At the r²SCAN level, LiCaSn (P6̄m2) shows a phonon energy ħω below which 50% of the resistivity ρ(77 K) arises of 10 meV.

According to r²SCAN, La₃NiPt₂In₃ (P6̄2m) has a phonon energy ħω below which 50% of the resistivity ρ(77 K) arises of 9.6 meV.

At the r²SCAN level, Y₄AsP₂S (P2/m) shows a phonon energy ħω below which 50% of the resistivity ρ(77 K) arises of 17 meV.

According to r²SCAN, PrRu₃B₂ (P6/mmm) has a phonon energy ħω below which 50% of the resistivity ρ(77 K) arises of 12 meV.

At the PBEsol with spin–orbit coupling level, ordered ZrSb₀.₅As₀.₂₅P₀.₂₅ (P3̄m1) shows a phonon energy ħω below which 50% of the resistivity ρ(77 K) arises of 17 meV.

At the PBEsol with spin–orbit coupling level, TaSiAs (P4/nmm) shows a phonon energy ħω below which 50% of the resistivity ρ(77 K) arises of 15 meV.

According to PBEsol with spin–orbit coupling, Mg₃Ir (P6₃cm) has a phonon energy ħω below which 50% of the resistivity ρ(77 K) arises of 9.5 meV.

According to r²SCAN, C15 LaPt₂ has a phonon energy ħω below which 50% of the resistivity ρ(77 K) arises of 7.7 meV.

According to r²SCAN, Y₂Au₃GaAl₄ (P4̄m2) has a phonon energy ħω below which 50% of the resistivity ρ(77 K) arises of 9.3 meV.

According to r²SCAN, ordered Zr₀.₅Ti₀.₅N (R3̄m) has a phonon energy ħω below which 50% of the resistivity ρ(77 K) arises of 21 meV.

According to r²SCAN, TiNb₂B₂ (P4/mbm) has a phonon energy ħω below which 50% of the resistivity ρ(77 K) arises of 25 meV.

At the PBEsol with spin–orbit coupling level, ScTe4 (P4/mcc) shows a phonon energy ħω below which 50% of the resistivity ρ(77 K) arises of 9.8 meV.

At the r²SCAN level, Ca₂Rh₅B₄ (Fmmm) shows a phonon energy ħω below which 50% of the resistivity ρ(77 K) arises of 16 meV.

According to r²SCAN, PrNiGa2 (Cmmm) has a phonon energy ħω below which 50% of the resistivity ρ(77 K) arises of 10 meV.

According to r²SCAN, HoZn₃ (Pnma) has a phonon energy ħω below which 50% of the resistivity ρ(77 K) arises of 10 meV.

According to PBEsol with spin–orbit coupling, Y₂HfN₃ (P3̄m1) has a phonon energy ħω below which 50% of the resistivity ρ(77 K) arises of 19 meV.